Calculated properties

S substituting for As (next to 3 As and 1 Fe) in FeAs4 in C2/m (1 in 24) was studied in rev-vdW-DF2 (remark: doubtful: it includes the strain energy of another functional's geometry), where its substitution energy equals 0.17 eV.

Ca substituting for Lu in hexagonal lutetium trihydride (1 in 6) was studied in r²SCAN, where its unit-cell edge length a equals 6.148 Å, its lattice parameter c equals 6.456 Å, its average of the 11 shortest interatomic distances from the doping site equals 2.303 Å and its volumetric strain based on volume per atom equals 2.693 %.

The (110) facet of lanthanum niobate in Cmc2_1 (7.6 Å film) was studied in r²SCAN, where its electron affinity (EA) equals 1.96 eV.

The (0001) surface of TaSn2 in P6422 (9.8 Å film) was studied in HSE, where its WF equals 4.31 eV.

A neutral missing O atom (site 2 of 5) in silver bismuth tungstate in C2/m (24-atom cell) was studied in r²SCAN, where its mean outward NN displacement Δr around the defect equals -0.280 Å and its largest host-atom relaxation distance equals 1.289 Å.

PtNiS4 in P2/m was studied in rMS-RPBEl, where its density of states within about 0.2 eV of the Fermi energy equals 0.251 states/eV per atom.

A neutral missing Zn atom (next to 3 S and 1 Se) in CdZn3S3Se in Pma2 (32-atom cell) was studied in r²SCAN, where its mean outward NN displacement Δr around the defect equals -0.035 Å and its largest host-atom relaxation distance equals 0.204 Å.

Within optPBE-vdW, MnAlF5 in Cmcm is found to have a maximum local spin moment of 4.588 μB. In experiments on MnAlF5 (phase not stated), the ordered moment is 4.05 μB (for Mn, 1.2 K).

LaO3 in Cmcm was studied in r2SCAN-L, where its calculated E_g equals 0.00 eV.

Within SOGGA, the (001) facet of BiAlO3 in Pcca (19.6 Å film) is found to have a VBM depth below vacuum of 5.42 eV.

Within HSE, In7GaP6Sb2 in Cm is found to have a calculated largest spacing between adjacent energy levels near the Fermi level of 0.960 eV and a calculated energy gap between occupied and unoccupied states of 0.960 eV.

Ba substituting for Ti in lithium niobate-type magnesium titanate (1 in 14) was studied in GGA-PBEsol, where its unit-cell edge length a equals 5.121 Å, its lattice parameter c equals 13.80 Å, its average of the 3 shortest interatomic distances from the doping site equals 2.301 Å and its volumetric strain based on volume per atom equals 2.823 %.